Simulation summary

[SevenNet-0 (machine-learned potential)] Ag₇Sn (Fm-3m, no. 225), +1.5% biaxial strain parallel to (111): volume = 19 Å³/atom
[rVV10] Ca₂PbCl₆ (C2/m, no. 12): hole mass (harmonic mean over directions) = 1.833 m_e, shear modulus (Hill average) = 9.30 GPa, Young's modulus (Hill average) = 25.19 GPa, Poisson's ratio (Hill average) = 0.354
[GGA-PBEsol] GaB₄N₄Sb (Imm2, no. 44): density of states within about 0.2 eV of the Fermi level = 0.133 states/eV per atom
[r²SCAN] NaHClBr (Cm, no. 8): energy of formation = -1.2 eV/atom
[r²SCAN] ordered Ga₀.₂₅Al₀.₇₅N (P-43m, no. 215), -0.75% biaxial strain parallel to (111): lattice constant a = 4.383 Å, density = 4.076 g/cm³, mean distance to the nearest neighbour = 1.889 Å, shortest distance from N to its first shell of neighbours = 1.881 Å, longest distance from N to its first shell of neighbours = 1.948 Å, strain normal to the (111) plane = 0.283 %
[HSE] In5Al3N4Sb4 (R3m): calculated band gap = 0.0 eV
[HISS] Ag2ZnSiS4 (I-4), -0.8% uniaxial strain along [110]: lowest optical phonon at the zone centre (negative if imaginary) = 41.27 cm⁻¹
[SCAN] PtCu (Pm-3m, no. 221): volume = 13 Å³/atom
[PET-OMat-S (machine-learned potential)] C38-type manganese aluminum germanide, P = 20 GPa (remark: without LO-TO splitting): top optical phonon = 415 cm-1
[r²SCAN] ordered In₀.₆Ga₀.₄P₀.₈Sb₀.₂ (R3m, no. 160), +1.6% biaxial strain parallel to (0001) (remark: without LO-TO splitting): top optical phonon = 355 cm-1
[GAM] CdI2-type vanadium diiodide, +1.5% uniaxial strain parallel to [1-100]: net moment = 1.0 μB/atom
[r2SCAN+rVV10] PtAu2Zn3 (P4/mmm): density of states within about 0.2 eV of the Fermi level = 0.276 states/eV per atom
[DFT-LDA] MnGa2Al6 (P-62m) (remark: doubtful: it includes the strain energy of another functional's geometry): energy of formation = -0.1 eV/atom
[HISS] ordered NiSn₁.₂₅Ge₀.₇₅ (P-43m, no. 215), +1.6% uniaxial strain parallel to [001] (remark: doubtful): density of states within about 0.4 eV of the Fermi level = 0.246 states/eV per atom
[r²SCAN] ordered Ga₀.₄Al₀.₆N (R3m, no. 160), -3.6% biaxial strain parallel to (0001), zero out-of-plane strain: mean distance to the nearest neighbour = 1.858 Å, shortest distance from N to its first shell of neighbours = 1.849 Å, longest distance from N to its first shell of neighbours = 1.927 Å
[PET-MAD-S 1.6 (machine-learned potential)] Cu₂HgSnTe₄ (I-42m, no. 121), +2.25% biaxial strain parallel to (001) (remark: without LO-TO splitting): top optical phonon = 178 cm-1